Computed values

## amorphous In-Ga-Zn oxide (In:Ga:Zn = 3:2:1), O atom (neighbours Ga at 1.91 Å (which has 5 O), In at 2.12 Å (6 O), In at 2.22 Å (6 O), In at 2.45 Å (6 O)), defect-free, quenched sample 7, 1 eV broadening, energy scale calibrated to ZnO's measured peak
r2SCAN with a full core hole results
remark: not checked against measurements; a learned potential made the glass
O K-edge XAS peak cross-section (1st of 3 peaks): 0.86 Mb
O K-edge XAS peak cross-section (peak 2 of 3): 0.71 Mb
O K-edge absorption cross section at the 3rd of 3 peaks: 0.70 Mb

## hydroxylated hexagonal (wurtzite) ZnO(10-10) with terminal OH at 3.0, bridging OH at 3.0 and H2O at 3.0 per nm², Zn atom (in C2H5Zn; bonded to C, and to 2 O of the surface) of the adsorbed product of the step O-H* + ZnEt2 → O-ZnEt* + C2H6, adsorbed at a surface density of 0.75 × 10¹⁴ per cm²
HSE06 ΔSCF on r2SCAN+rVV10 geometries results
remark: its lab check passed, but had no case like this; its calibration, in a metal, may not carry over; the product may have lower forms
Zn 2p3/2 binding energy (referenced to the vacuum level of the adsorbate-free surface, calibrated to one measured line): 1026.82 eV

## saddle-point configuration for an inward B hop at the Mo(100) surface, 1.3 B/nm², most stable subsurface site at depth ≤ 2.15 Å ↔ most stable site at depth 2.15–4.3 Å
rev-vdW-DF2 results
largest atomic displacement in the host lattice: 1.17 angstrom
host-lattice strain energy: 3.29 eV

## H-Ge(110) surface with each top Ge atom singly terminated, etch step (*Ge)(*GeH)2Ge(OH) + HF(g) → (*GeH)2GeF(OH) + *GeH (HF breaking the Ge-Ge back bond), 1.36 nm² supercell
HSE06-D3(BJ)//r2SCAN+rVV10 results
remark: r2SCAN+rVV10 missed its lab check on barriers
activation energy from the adsorbed state: 2.00 eV
ΔE_TS vs. isolated reactants: 1.47 eV
energy barrier for the reverse reaction: 1.31 eV

## gas-phase protolysis Pt(acac)2 + (CH3)2NNH2 → Pt(CH3N(CH3)NH)(acac) + Hacac, Hacac: acetylacetone (enol), acac: acetylacetonate
PBE0-D3(BJ)//ωB97X-D3(BJ) results
remark: the same calculation in ωB97M-V missed its lab check on activation energies; part of the path wasn't followed, so the barrier may be higher
activation enthalpy at 298 K relative to the separated reactants on the singlet surface: 83.6 kJ mol⁻¹

## clean RuO2(110) surface, ordered monolayer of the phosphonic acid C8H19O3P (R-PO(OH)2 → RPO3H* + H*, R = octyl, H* on a surface anion), 1-molecule cell, 2.55 molecules/nm²
BEEF-vdW on rev-vdW-DF2 geometries results
remark: not checked against measurements; r2SCAN+rVV10's magnetism here may be an artefact; without spin, though the layer may be magnetic
energy of reaction per attached molecule starting from the unfunctionalised substrate and the gas (negative if downhill): -3.40 eV

## hydroxylated α-Al2O3(0001) slab bearing 15.3 bridging OH per square nanometer of surface, those unreacted O-H bonds that were held in place (17 per cell) around the step O-H* + SiCl4 → O-SiCl3* + HCl, 1.4 nm² supercell
finite-field PBEsol results
remark: not checked against measurements; the product may have lower forms; each bond is taken as a local mode
total IR absorption intensity of these bonds' stretches in the step's product state (E-field along the surface normal): 86 km/mol

## Pt(111)/w-Al0.67Sc0.33N(0001)/Pt(111) capacitor in short circuit, 8 cation planes thick, ordered alloy with zigzag chains of the rarer cation, fcc Pt strained to fit the film, abrupt single-domain model, polarized from bottom to top, with one added N atom in the layer of cation plane 3 from the bottom, one per 55 Å², neutral cell, planes counted from the interface that the polarization points away from
r2SCAN+rVV10 results
remark: not checked against measurements
polar cation–anion off-centring along the film normal in cation layer 7: 0.50 angstrom
polar cation–anion off-centring along the film normal in cation layer 8: 0.55 angstrom